HSE06 hybrid DFT predicts that Cu2HgGeTeS3 in Cm, No. 8 (remark: doubtful: it includes the strain energy of another functional's geometry) has a mixing energy relative to Cu2HgGeS4 and Cu2HgGeTe4 in the I-42m structure of 28.37 meV atom⁻¹.